Computed values

A neutral Te-on-Cd antisite (site 2 of 4) in Cd4Zn3S5Te2 (space group R3m) (42-atom cell, from the pure elements) was studied in PET-OMAD-S (machine-learned potential), where its defect formation enthalpy ΔHf equals 2.87 eV.

The (11-20) surface of BaPd2Ge (space group P63/mmc) (6.6 Å film) was studied in PBEsol, where its calculated band gap equals 0.00 eV.

an orthorhombic Ru₅Ta₂V(100) slab (space group Pbam) (5.3 Å film) was studied in HSE06, where its calculated band gap equals 0.00 eV.

The (001) surface of V2MoO6 (space group P42/mnm) (8.2 Å film) was studied in PBEsol+DMFT, where its maximum dynamically screened moment of a d shell in the paramagnetic state equals 0.510 Bohr magnetons, its largest unscreened (instantaneous) d-shell local moment equals 1.671 Bohr magnetons and its QP mass enhancement equals 1.529.

Within HSE12s, rhombohedral BaLa₂Pt (space group R3̄m) is found to have an electronic density of states near the Fermi level (within about 0.4 eV) of 1.336 states/eV per atom.

Within MACE-MPA-0 (machine-learned potential), rhombohedral Al₃Ga₄P₃Sb₄ (space group R3m) is found to have a compression modulus of 59 GPa.

an orthorhombic O₈Ti₃W(010) slab (space group Immm) (9.8 Å film) was studied in r2SCAN, where its vacuum work function equals 4.87 eV.

The neutral N vacancy (VN) (site 4 of 8) in monoclinic Al₅InN₈Sc₂ (space group Pm) (32-atom cell) was studied in r2SCAN, where its average nearest-neighbor outward relaxation at the defect site equals -0.012 Å and its maximum atomic displacement in the host lattice equals 0.137 Å.

BaCrS3 (space group P63/mmc) was studied in r2SCAN (remark: doubtful: it includes the strain energy of another functional's geometry), where its ΔHf equals -1.41 eV per atom.

The (11-20) surface of HfZr2MoC4 (space group R3m) (6.5 Å film) was studied in MACE-MPA-0 (machine-learned potential), where its surface energy σ equals 2.72 J m⁻².

a tetragonal Np₂Se₅(001) slab (space group P4₂/nmc) (10.3 Å film) was studied in HSE06, where its calculated band gap equals 0.00 eV.

a tetragonal AgAuMn(100) slab (space group I4mm) (8.3 Å film) was studied in HSEsol (remark: doubtful: it includes the strain energy of another functional's geometry), where its surface energy σ equals 1.38 J m⁻².

Within r2SCAN, a tetragonal HfMoZnZr(110) slab (space group P4mm) (7.1 Å film) is found to have a surface energy σ of 2.01 J m⁻².

Within PBEsol, the neutral P vacancy (VP) (site 3 of 4) in triclinic Ga₆InP₇ (space group P1) (28-atom cell, from the pure elements) is found to have a defect formation enthalpy ΔHf of 3.50 eV.

Within PBEsol, a Pb dopant on a Sb site (PbSb) in cubic IrSbTe (space group P2₁3) (1 in 8) is found to have a substitution energy of 1.31 eV.

Within TM, Fe substituting for Pt (next to 12 Pt) in MgPt7 (space group Fm-3m) (3.57% Fe) is found to have an electronic density of states near the Fermi level (within about 0.4 eV) of 0.957 states/eV per atom, a spin polarization around the Fermi energy of 1.33 %, a net μ_spin per cell of 4.466 Bohr magnetons and a largest on-site spin moment of 3.198 Bohr magnetons.

a hexagonal CaY₃(112̄0) slab (space group P6̄m2) (3.6 Å film) was studied in r2SCAN, where its calculated band gap equals 0.00 eV.

tetragonal Ag₉Al₂Sn (space group P4/mmm) was studied in HSE06, where its electronic density of states near the Fermi level (within about 0.4 eV) equals 0.248 states/eV per atom.

Within PBEsol, tetragonal Cu₈Fe (space group I4/mmm) (remark: not the ground state) is found to have an average volume per atom of 11.4 Å^3/atom.

a tetragonal Ga₂Ir₂La(100) slab (space group P4/nmm) (4.3 Å film) was studied in r2SCAN, where its electronic density of states near the Fermi level (within about 0.2 eV) equals 0.471 states/eV per atom.

Within PET-OMat-S (machine-learned potential), a monoclinic Hf₂Se₃(010) slab (space group C2/c) (22.3 Å film) is found to have a surface energy σ of 0.52 J m⁻².

A Mo dopant on a vanadium site (Mo_{V}) in 1T-Se₂V (space group P3̄m1) (1 in 9) was studied in PBEsol+DMFT, where its maximum dynamically screened moment of a d shell in the paramagnetic state equals 0.571 Bohr magnetons and its largest unscreened (instantaneous) d-shell local moment equals 1.948 Bohr magnetons.

Within HSE06, SrLaPd2As2 (space group Imm2) is found to have an average volume per atom of 22.9 Å^3/atom.

MoGa3 (space group P42/mnm) was studied in r2SCAN, where its calculated energy of the lowest unoccupied state relative to the highest occupied state equals 0.198 eV.